Computed values

Crystal, Space group, Method, Mean atomic volume [Å3/atom]
CuInSiSe4, #82, OFR2, 24.5